DFT results

When unstrained ZnS (sphalerite, F-43m) is measured, the bulk modulus is 75.2 GPa (isotropic polycrystal average). Within PBEsol, zinc-blende ZnS in F-43m (-1.5% uniaxial strain along [111]) is found to have a compression modulus of 82 GPa.